DFT results

Task: estimate the r²SCAN result for YCoGa₃Ge (#107).
Answer: logarithmic mean energy of the phonons that couple in r2SCAN 13.4 meV and product of λ and the phonons' mean square energy in r2SCAN 94 meV²

Task: estimate the r²SCAN result for NdNiSn (Pnma).
Answer: logarithmic mean energy of the phonons that couple in r2SCAN 11.2 meV, London penetration depth without defects in r2SCAN 86 nm, coherence length without defects in r2SCAN 226 nm, spread of the superconducting gap over the Fermi surface in r2SCAN 29 % and product of λ and the phonons' mean square energy in r2SCAN 91 meV²